First-principles data

Task: estimate the the RPA on formation and cohesion (on r2SCAN's orbitals) result for TiCo4Be3 in P4/mmm (remark: from hcp Ti and ferromagnetic hcp Co).
Answer: RPA energy of formation ΔEf -0.30 eV/atom

Q: What does the RPA on formation and cohesion (on r2SCAN's orbitals) give for D022 TiAl3 in I4/mmm (remark: from hcp Ti)?
A: The RPA energy of formation ΔEf is -0.40 eV/atom.
In the lab, it shows a formation enthalpy of -146.4 kJ/mol (DO22, 298 K).

Task: estimate the the RPA on formation and cohesion (on r2SCAN's orbitals) result for Ti5O2 in C2/c (remark: from hcp Ti).
Answer: RPA energy of formation ΔEf -1.65 eV/atom

Task: estimate the the RPA on formation and cohesion (on r2SCAN's orbitals) result for Ta5Rh in C2/m.
Answer: RPA energy of formation ΔEf -0.22 eV/atom and RPA atomization energy per atom 7.89 eV/atom

Task: estimate the the RPA on formation and cohesion (on r2SCAN's orbitals) result for ErIrP in Pnma.
Answer: RPA energy of formation ΔEf -1.19 eV/atom

Q: What does the RPA on formation and cohesion (on r2SCAN's orbitals) give for FeAl2O4 spinel?
A: The RPA energy of formation ΔEf is -2.84 eV/atom and the RPA atomization energy per atom is 5.77 eV/atom.
Experiment gives it a formation enthalpy of -1950.5 kJ/mol (hercynite, 298 K).

Q: What does the RPA on formation and cohesion (on r2SCAN's orbitals) give for ZrOs in Pm-3m (remark: from hcp Zr)?
A: The RPA energy of formation ΔEf is -0.58 eV/atom.

Q: What does the RPA on formation and cohesion (on r2SCAN's orbitals) give for ScZr3O in Pm-3m (remark: from hcp Zr)?
A: The RPA energy of formation ΔEf is -1.14 eV/atom.